DFT results

According to r²SCAN, ScIrS$_{3}$ [R-3] has a net spin moment of 0.00 μB per atom.

At the r²SCAN+rVV10 level, Na$_{2}$NiOsO$_{6}$ [P2$_{1}$/c] shows a net spin moment of 0.00 μB per atom.

According to r²SCAN+U, VTcF$_{7}$ [P4/m] has a net spin moment of 0.00 μB per atom.

At the r²SCAN level, Cs$_{2}$NaFe$_{3}$As$_{4}$ [Ibam] shows a net spin moment of 1.50 μB per atom.

According to GGA-PBE, UNiSb [F-43m] has a net spin moment of 0.00 μB per atom.

According to r²SCAN+U, Rb$_{2}$CrVF$_{6}$ [P4/mmm] has a net spin moment of 0.00 μB per atom.

According to r²SCAN+rVV10, RbAuI$_{2}$ [I4/mcm] has a net spin moment of 0.00 μB per atom.

At the GGA-PBE level, CaTiN$_{2}$ [P4/nmm] shows a net spin moment of 0.00 μB per atom.

At the r²SCAN level, LiCr5Se8 [C2/m] shows a net spin moment of 1.07 μB per atom.

At the r²SCAN level, Cs7LiSi8 [Pa-3] shows a net spin moment of 0.00 μB per atom.

At the r²SCAN+rVV10 level, LuBN$_{2}$ [I-42d] shows a net spin moment of 0.00 μB per atom.

According to r²SCAN, Ca2Pt2Hg [C2/c] has a net spin moment of 0.00 μB per atom.

According to GGA-PBEsol, Ti$_{3}$Mn [Pm-3n] has a net spin moment of 0.00 μB per atom.

At the GGA-PBE level, Er2Yb3Mg4 [I4mm] (remark: 4f moments left out) shows a net spin moment of 0.00 μB per atom.

At the r²SCAN+U level, Cr(SeO$_{4}$)F [C2/c] shows a net spin moment of 0.00 μB per atom.

At the GGA-PBE level, Li$_{2}$RhF$_{7}$ [P4$_{2}$/m] shows a net spin moment of 0.00 μB per atom.